## Sc3As2S (space group P-3m1)
PET-MAD-S 1.6 (machine-learned potential) results
elastic constant C44: 69.44 GPa
Poisson's ratio (Hill average): 0.220
longitudinal speed of sound in a polycrystal: 6.041 km/s
transverse speed of sound in a polycrystal: 3.618 km/s
elastic Debye temperature: 442.1 K

## Li3Ba3SbBi2 (space group P-62m)
r²SCAN results
elastic constant C44: 25.19 GPa
highest zone-centre vibration of the computed cell: 251.4 cm⁻¹
Poisson's ratio (Hill average): 0.262
longitudinal speed of sound in a polycrystal: 3.078 km/s
transverse speed of sound in a polycrystal: 1.749 km/s
elastic Debye temperature: 178.9 K